{"compound": "bare Cu(111) surface relative to amorphous HfO2 with 6.7 OH nm⁻²", "system": "initial uptake of (cyclopentadienyl)tris(dimethylamido)hafnium after the inhibitor 3-hexyne (100 Pa; a full layer wherever it stays), precursor pressure at the surface 10 Pa", "method": "transition-state theory on optB88-vdW//r²SCAN+rVV10 (no better than guessing on published processes)", "remark": "r2SCAN+rVV10 missed its lab check on sticking probabilities; first steps on ideal surfaces, not a film's selectivity; one patch of a glass that a learned potential made; this approach missed its lab check on selectivity; uptake on Cu(111) is rough", "log10 of the uptake rate on Cu(111) over that on HfO2 (150 °C)": -0.1, "log10 of the uptake rate on Cu(111) over that on HfO2 (250 °C)": -0.8, "log10 of the uptake rate on Cu(111) over that on HfO2 (350 °C)": -1.6}